Pt2Cu5Ge (Pbam), (100) surface, 5.2 Å film | HSE06 (remark: doubtful) | mean density of states in a window of roughly ±0.2 eV centred on E_F 0.268 states/eV per atom
NiAg2Al4 (I4mm) | PBEsol | mean density of states in a window of roughly ±0.2 eV centred on E_F 0.400 states/eV per atom